With DFT (PBEsol), we obtain for intermetallic MoCuNi2 (I4/mmm) a density of electronic states g(E) within roughly 0.2 eV on either side of the Fermi level of 1.109 states/eV per atom, an avg. Fermi velocity v_F of 1.953 10⁵ m/s, a Hill shear modulus of 72.23 GPa, an E_VRH of 196.9 GPa, an elastic modulus C11 of 282.4 GPa and an elastic modulus C12 of 211.1 GPa.

With r2SCAN+rVV10, we obtain for Pt3In2Te2 (R-3m) a density of electronic states g(E) within roughly 0.2 eV on either side of the Fermi level of 0.374 states/eV per atom.

Calculations on hafnium zirconium boride (HfZrB2) (P4/mmm) (on the lattice of HfZrC2) with DFT (PBEsol) yield a density of electronic states g(E) within roughly 0.2 eV on either side of the Fermi level of 0.501 states/eV per atom and an avg. Fermi velocity v_F of 7.008 10⁵ m/s.

Calculations on CoNi2Ag (R-3m) with HSE06 hybrid DFT (remark: doubtful: the cells may be in different spin or electronic states, so their differences needn't come from the stated change) yield a density of electronic states g(E) within roughly 0.2 eV on either side of the Fermi level of 0.316 states/eV per atom, an electron spin polarization in an energy window around E_F of -25.86 % and a largest local magnetic moment (spin contribution) of 2.023 μ_B.

Calculations on intermetallic Sr4ZnIn (P4/mmm) (+2.4% uniaxial strain along [001]) with PBEsol+D3(BJ) yield a density of electronic states g(E) within roughly 0.2 eV on either side of the Fermi level of 0.843 states/eV per atom.

Calculations on titanium tin telluride (Ti6SnTe2) (P-62m) with PBEsol+SOC yield a density of electronic states g(E) within roughly 0.2 eV on either side of the Fermi level of 1.315 states/eV per atom, a largest local magnetic moment (spin contribution) of 0.186 μ_B and a maximum absolute local orbital moment of 0.010 μ_B.

With vdW-DF2, we obtain for YCuZn (C2/m) a density of electronic states g(E) within roughly 0.2 eV on either side of the Fermi level of 0.900 states/eV per atom.

With r2SCAN+rVV10, we obtain for LaTiBN (P4/nmm) a density of electronic states g(E) within roughly 0.2 eV on either side of the Fermi level of 0.481 states/eV per atom, an electron spin polarization in an energy window around E_F of -23.19 % and a largest local magnetic moment (spin contribution) of 1.036 μ_B.